Calculations on tetragonal BiLaO2I2 (#99) with rVV10 yield a volume of 26.1 Å³/atom.